First-principles data

- Co(acac)3 adsorbed on Si-terminated CoSi2(111), acac: acetylacetonate: r2SCAN+rVV10//rev-vdW-DF2 (remark: the same calculation in rev-vdW-DF2 missed its lab check) energy of adsorption (negative = exothermic) -1.28 eV, formation energy ΔEf with respect to solid cobalt and gaseous CH4, H2O and H2 16.41 eV
- polar orthorhombic (Pca21) Hf0.25Zr0.75O2, stress-free, one quasi-random Zr24Hf8O64 cell: DFT-LDA tr(ε^S)/3 (static, relative) 23.6, static k value along the long a-axis at fixed strain 20.7, strain-clamped static dielectric constant εbb 26.0, low-frequency dielectric constant along [001], the polar axis, at constant strain 24.2
- gaseous MoI4, p = 10 Pa, p(N2) = 100 Pa: r2SCAN-D4//PBE0-D3(BJ) (remark: not checked against measurements; a ground state's spin is unsure) log10 of the equilibrium share of formula units existing as monomer at 100 °C 0.0, log10 of the equilibrium share of formula units existing as monomer at 200 °C 0.0, log10 of the equilibrium share of formula units existing as monomer at 300 °C 0.0, log10 of the equilibrium share of formula units existing as monomer at 400 °C 0.0
- amorphous In-Ga-Zn oxide (In:Ga:Zn = 3:1:1), O atom (bonded to 4 In; 3.52 Å from the defect) at interstitial H (charge -1; as a hydroxyl; nearest metals In at 2.7 Å, In at 2.7 Å, In at 3.0 Å, In at 3.3 Å and In at 3.5 Å): r2SCAN meta-GGA (remark: such values missed their lab check; a learned potential made the glass; it may ionize in a larger cell; metals trap two of the electrons, and in HSE06 such forms are almost never as stable as charge +1) ¹⁷O quadrupolar coupling constant C_Q 2.19 MHz, ηQ 0.32
- gaseous Ru(CO)3(NH3), name: amminetricarbonylruthenium: ωB97X-D3(BJ) q_Hirshfeld(Ru) 0.13 e, minimum Hirshfeld fragment charge of one carbonyl ligand -0.14 e, maximum Hirshfeld partial charge among the CO ligands -0.11 e, ammine ligand charge (Hirshfeld) 0.26 e
- MoSi2 (#139), free-standing 1.17 nm thick (001) film, slab of 9 atomic layers cleaved to leave Si 1.29 Å above the underlying Mo plane on each face, upper face carrying an ordered array of 9.7 Cl adatoms per nm²: PBEsol on rescaled r2SCAN geometries density of states at the Fermi energy per conductor atom 0.356 states/(eV atom)
- amorphous Al2O3 with 7.2 OH/nm², methanesulfonic acid adsorbed, 1.11 nm² periodic slab model: HSE06-D3(BJ)//r2SCAN+rVV10 (remark: not checked against measurements; one patch of a glass that a learned potential made; the slab has a lower form) molecular ΔE_ads (negative for binding) -1.45 eV
- polar orthorhombic (Pca21) ZrO2 with Zn on 9.38% of the cation sites and compensating vacancies on 4.69% of the O sites, stress-free, one quasi-random Zr29Zn3O61 cell: DFT-LDA (remark: not checked against measurements) a-axis lattice parameter 5.186 Å, b-axis lattice parameter 5.003 Å, unit-cell edge c 5.058 Å
- an adlayer of CN on Al-terminated γ-TiAl(110), 1.37 nm² cell: rev-vdW-DF2 (remark: not checked against measurements; the surface itself rearranges; lies above a mixture of thinner and denser layers in rev-vdW-DF2; may be far too high, as forms that rebuild the surface were set aside) average formation energy ΔE_form per adsorbed species at 11.7 adsorbates/nm², with gaseous CH4, NH3 and H2 as references 1.59 eV
- rutile modification of TiO2, (110) film strained 50% of the way to the lattice of MoO2, space group Imma: DFT (PBEsol) (remark: not checked against measurements) ΔE_strain relative to the unstrained structure 39.2 meV per formula unit, mean biaxial stress (negative if compressive) -3.1 GPa, in-plane strain εa imposed through the basal lattice constant (tensile > 0) 2.75 %, εin-plane imposed through lattice constant c (tensile strain positive) -2.82 %
- annealed hcp Ru(10-10) surface with 7.6 randomly deposited H atoms per nm², mean of 2 samples, cut with its top layer 0.78 Å above the next, 92 Å² surface cell: r2SCAN meta-GGA (remark: the samples are probably one ordered structure) mean Ru-H nearest-neighbour distance for bonds between added atoms and the substrate 1.87 Å
- Hf0.5Zr0.5O2 in space group Pca2₁ (No. 29), (111) thin film under -1% epitaxial strain, equal biaxial, one Hf16Zr16O64 SQS supercell, single-domain, Cartesian 1 along the longest lattice vector of the polar cell, 3 along +P with fluorite as the zero of polarization: DFT (PBEsol) (remark: not checked against measurements) C44 88 GPa, C55 94 GPa, C66 133 GPa
- F on Se's site in free-standing monolayer PdSe2 (pentagonal): HSE06 hybrid DFT most stable charge state for EF at midgap 0.00 e, highest thermodynamically stable charge state 0.00 e, lowest thermodynamically stable charge state -1 e
- amorphous HfO2 with 6.7 OH/nm², tetrakis(ethylmethylamido)hafnium adsorbed on a full inhibitor layer of bis(dimethylamino)dimethylsilane (bound by SiMe2(NMe2)2 + H* → SiC4H12N* + C2H7N; 1.7 per nm²), less one molecule per cell,, 1.19 nm² periodic slab model: optB88-vdW//r2SCAN+rVV10 (remark: not checked against measurements; crowded by its periodic images; one patch of a glass that a learned potential made) molecular ΔE_ads (negative for binding) -1.85 eV
- Cl substituting for S in an isolated 2H-MoS2 monolayer biaxially compressed by 2%: r2SCAN+rVV10 (remark: a lower bound, as the guest's own compounds aren't counted; not checked against measurements) formation energy of the neutral defect under Mo-rich conditions, with μ_Cl referenced to Cl2 gas -0.31 eV, formation energy of the neutral defect under S-rich conditions, with μ_Cl referenced to Cl2 gas 1.06 eV
- non-crystalline In–Ga–Zn oxide with [In]:[Ga]:[Zn] = 5:1:3, In atom (neighbours O at 2.11, 2.11, 2.18, 2.22, 2.24 and 2.28 Å; nearest metal Zn at 3.13 Å; 4.56 Å from the defect) at interstitial H (charge 0; as H on metal; nearest metals Zn at 1.8 Å, In at 2.0 Å, In at 2.7 Å, Zn at 2.9 Å and Zn at 3.6 Å): r2SCAN meta-GGA (remark: a learned potential made the glass; the structure isn't a minimum in HSE06; this form is never the stable one in HSE06) s-orbital spin population in the atom's PAW sphere -0.001 electrons, on-site p spin magnetisation within the PAW radius 0.001 electrons, local d spin magnetization in the PAW sphere 0.003 electrons
- AlI2* → AlI* + I* on Al/Co-terminated CoAl(110): harmonic transition-state theory on rev-vdW-DF2 (remark: this method missed its lab check on barriers) log10 of the reverse rate coefficient in s⁻¹ per surface site at 300 °C, for unit coverages of the reacting species 9.7
- dimerized Si(100)-(2×1) surface saturated with one H atom per dimer atom, reaction Si-H* + Si3H8 → Si-SiH3* + SiH3(SiH3), 1.18 nm² surface unit cell, gas-phase pressure of 10 Pa: transition-state theory on rev-vdW-DF2//r2SCAN+rVV10 (remark: this method missed its lab check on sticking probabilities) log10 of the net rate per site in s⁻¹ at 150 °C, ignoring competing reactions -20.4, log10 of the net rate per site in s⁻¹ at 250 °C, ignoring competing reactions -16.6, log10 of the net rate per site in s⁻¹ at 350 °C, ignoring competing reactions -13.9, log10 of the net rate per site in s⁻¹ at 450 °C, ignoring competing reactions -12.0
- SiO2 on Si(001) under 1.5% biaxial compression, Si dangling bond (backed by three Si, a centre of the Pb family) (charge 0; spin moment 1 μB; 0.9 Å into the Si from the interface; nearest its centre are Si at 0.0 Å, Si at 2.3 Å and Si at 2.3 Å) in a stack: PBEsol on HSE06 geometries (remark: atoms' shifts narrowly missed their lab check; one small model of the interface) initial-state Si 2p BE with the defect minus that without it, for one atom 3.6 Å from the defect center -0.01 eV, initial-state Si 2p BE with the defect minus that without it, for one atom 3.7 Å from the defect center -0.02 eV, defect-induced Si 2p core-level binding energy shift (initial-state approximation, mean of 2 atoms at 3.8 Å from the defect centre, lower-valued of 2 groups there) -0.01 eV, defect-induced initial-state Si 2p binding-energy shift for one atom 3.8 Å from the defect center (higher-valued of 2 site types at that distance) 0.06 eV, initial-state Si 2p BE with the defect minus that without it, for one atom 3.9 Å from the defect center -0.01 eV, initial-state O 1s BE with the defect minus that without it, for one atom 3.9 Å from the defect center -0.02 eV
- polar orthorhombic (Pca21) Hf0.5Zr0.5O2 with Y on 6.25% of the cation sites and compensating vacancies on 1.56% of the O sites, (001) film at +3% biaxial strain, one quasi-random Hf15Zr15Y2O63 cell, single domain, axis 1 the long one and 3 along the polarization as counted from fluorite: r2SCAN+rVV10 (remark: not checked against measurements) C11 154 GPa, C22 332 GPa, C33 325 GPa, C23 96 GPa, C13 45 GPa, C12 27 GPa
- threefold-coordinated Si atom bonded to two Ge and one O close to the interface between a HfO2/SiO2 bilayer and Si0.75Ge0.25(001) epitaxially strained to Si, 0.4 Å inside Si0.75Ge0.25 from its lower (001) interface with SiO2 (interface 4): HSE06 hybrid DFT (remark: one site in one model; one charge is only metastable; this method failed its lab check on Si and SiC) Et − Ev (+1/0), Si0.75Ge0.25 -0.04 eV
- LaAlO3 with the perovskite structure, (110) thin film, -2% in-plane biaxial strain, Imma symmetry: DFT (PBEsol) (remark: not checked against measurements) ΔE_strain relative to the unstrained structure 51.2 meV per formula unit, mean biaxial stress (negative if compressive) -8.5 GPa
- a shorted capacitor of polar (Pca21) Hf0.5Zr0.5O2 (001) between Ag(111) electrodes, 8 cation planes thick, ordered alloy, fcc Ag strained to fit the film, abrupt single-domain model, polarization counted from cubic fluorite, at the interface that the polarization points away from: r2SCAN+rVV10 (remark: not checked against measurements) areal number density of film Hf to electrode Ag contacts 8.8 per nm², minimum Hf(film)–Ag(electrode) interatomic distance d_min 3.44 Å, mean contact distance between the film's hafnium and the electrode's silver atoms 3.67 Å
- the gas-phase reaction NiCl2(cod) → NiCl(cod) + Cl, cod: 1,5-cyclooctadiene: PBE0-D3(BJ) (remark: a ground state's spin is unsure) initial-state Ni-Cl bond length for the ligand that is lost 2.181 Å, total Wiberg-Mayer bond order to the leaving ligand 0.47, inverse compliance constant of the breaking bond 166 N/m, net charge on the dissociating ligand in the undissociated reactant from Bader analysis -0.64 e, ΔE_elec for dissociation into unrelaxed fragments 349 kJ/mol
- SiBr3* → SiBr2* + Br* on the Si-terminated TaSi2(10-12) surface: harmonic transition-state theory on RPBE//rev-vdW-DF2 log10 of the forward rate constant in s⁻¹ at 200 °C 10.8, log10 of the forward rate constant in s⁻¹ at 300 °C 11.1, log10 of the forward rate constant in s⁻¹ at 400 °C 11.3, log10 of the reverse rate coefficient in s⁻¹ per surface site at 300 °C, for unit coverages of the reacting species 8.9
- the gas-phase reaction WCl5(NH3) → WCl5 + NH3: a collision-limit estimate on PBE0-D3(BJ) (remark: not checked against measurements; spin-orbit coupling is treated only roughly) maximum possible log10 k∞ at 200 °C, k∞ in s⁻¹ 4.4, maximum possible log10 k∞ at 300 °C, k∞ in s⁻¹ 6.5, maximum possible log10 k∞ at 400 °C, k∞ in s⁻¹ 8.0
- the gas-phase dissociation CuCl(SMe2) → Cu(SMe2) + Cl: PBE0-D3(BJ)//ωB97X-D3(BJ) (remark: not checked against measurements) bond dissociation energy D_0 4.89 eV
- single Bi atom on free-standing ML 1H-WSe2 with a pair of nearest-neighbour vacant Se columns: HSE06+rVV10 on r2SCAN+rVV10 geometries (remark: not checked against measurements; leaving the opening costs more) barrier to cross the sheet from its landing position 1.90 eV
- aqueous cleavage of the Sn-O bond of Sn(CH3)(OH)2-OSn(OH)2CH3 (a cluster model of a tin-oxo resist) by HF2⁻, 1 M etchant, 3 more waters treated explicitly, bond from the metal to the incoming group forms first: ωB97M-V/SMD//B3LYP-D4 (remark: this method missed its lab check; includes the metal's uptake of water; the metal may hold too few waters; forms with a further bridge, which can be much lower, were left out) electronic energy of the third intermediate relative to the separated reactants (with the bond whole and a new group other than water on the metal) -133.0 kJ/mol, ΔE_elec of TS4 (Sn–O cleavage) vs. separated reactants -93.5 kJ/mol, electronic energy change from the isolated reactants to the product complex -119.7 kJ/mol
- diamond (C), Cd at a substitutional site (Cd_C), charge-state-specific ground-state geometry: r2SCAN meta-GGA principal value of the isotropic elastic dipole tensor, P, for q = +1 and EF = E_VBM (positive = expansive) 42.5 eV
- polar orthorhombic (Pca21) HfO2 with Al on 3.12% of the cation sites and Nb on 3.12% of the cation sites, zero stress, one Hf30AlNbO64 special quasirandom structure (SQS): r2SCAN+rVV10 average dynamical charge of Al, Born (transverse) 3.50 e, average dynamical charge of Hf, Born (transverse) 5.20 e, average dynamical charge of Nb, Born (transverse) 6.19 e, average dynamical charge of O, Born (transverse) -2.59 e
- 180°-twisted HfS2 bilayer with AbC AcB stacking, atomic planes listed from the bottom, A/B/C for anions and a/b/c for cations: rev-vdW-DF2 (remark: not checked against measurements) electrostatic potential step Δφ across the slab (vacuum above minus below) 47.2 mV, interlayer C-mode frequency (rigid-layer approximation) 13.4 cm^-1, layer-breathing mode (LBM) frequency for rigid layers 31.5 cm^-1, interlayer electrostatic potential difference (top minus bottom, averaged over each layer's atoms) 38.3 mV